gaseous FeI(CO)4⁻, singlet, anion of: tetracarbonyliodoiron / ωB97X-D3(BJ) / d(Fe–I) 2.641 Å / shortest Fe–C bond length (central atom to ligand) 1.745 Å / longest center-to-ligand Fe–C distance 1.791 Å / C-Fe-C bond angle (min.) 93 ° / max. bond angle C-Fe-C 120 ° / minimum C-Fe-I angle 87 °